* Mg$_{2}$SnSiN$_{4}$ [No. 82], substitutional antimony on the silicon site, substituted fraction x = 1/4: LDA (remark: doubtful) average distance from the impurity site to the 4 nearest atoms 2.027 Å
* Li$_{3}$Bi (trilithium bismuthide) [No. 71]: SevenNet-l3i5+D3(BJ) (machine-learned potential) atomic volume 18.0 Å3/atom
* Sn$_{2}$CGe(100) surface [No. 31], 5.8 Å slab: CHGNet 0.3.0 (machine-learned potential) γ$_{surf}$ 0.58 J m⁻²
* RuAs$_{4}$(010) surface [No. 14], 7.6 Å slab: r2SCAN γ$_{surf}$ 1.29 J m⁻²
* Ge$_{3}$As$_{4}$ [No. 159], substitutional sulfur on the arsenic site (site 2 of 4), substituted fraction x = 1/16: PBE (remark: doubtful: it includes the strain energy of another functional's geometry) energy of substitution 0.06 eV
* 2H-indium monoarsenide(10-10) surface, 15.1 Å slab: LDA (remark: doubtful: it includes the strain energy of another functional's geometry) γ$_{surf}$ 0.54 J m⁻² [expt.: InAs (F-43m): surface energy 0.43 J/m² (single crystal, (110) face, indentation)]
* MgO [Fm-3m]: PW91 polycrystalline P-wave velocity 9.433 km/s, polycrystalline transverse sound velocity 5.842 km/s, Debye temperature Θ$_{D}$ from the average sound velocity 903.0 K [expt.: longitudinal speed of sound 9.661 km/s (periclase, polycrystal, 298 K, ultrasonic interferometry), transverse speed of sound 6.05 km/s (periclase, 298 K, isotropic aggregate (VRH)), Debye temperature 945 K (300 K, from elastic constants)]
* Ta$_{2}$VC$_{3}$ [No. 71]: PET-OMat-S (machine-learned potential) lowest q = 0 optical phonon frequency ν$_{opt}$ (minus sign if imaginary) 86.97 1/cm
* AlBr$_{3}$ (aluminium tribromide) [No. 12], 2D sheet, 1-layer-thick film: PBEsol+D3(BJ) valence band maximum below the vacuum level 6.69 eV
* WMoN$_{2}$ [No. 156], neutral vacancy on the tungsten sublattice (site 1 of 2), calculated in a cell of 32 atoms: optB88-vdW electronic DOS in a window of about ±0.4 eV centered on the Fermi energy 0.373 states/eV per atom
* VReSi4, film, in (100) orientation,, t_film ≈ 8 Å, surface ∥ parent {001}_tet, Ga replacing the outermost Si: PBE work function 3.57 eV
* Cr$_{5}$Te$_{5}$S$_{3}$ [No. 8]: r2SCAN (remark: doubtful: it includes the strain energy of another functional's geometry) formation enthalpy -0.61 eV per atom